Computed values

Compound & Space group & System & Theory & Remark & Area-normalized axial ballistic conductance of the wire at 300 K [×10¹⁵ S/m²] \\
\hline
Ir & Fm-3m & free-standing 0.44 nm diameter [111] nanowire, 7 atoms per repeat, in a competing spin state with moments of up to 0.79 μB that sum to 4.16 μB & PBEsol on rescaled r2SCAN geometries & not checked against measurements; another spin state competes & 0.395 \\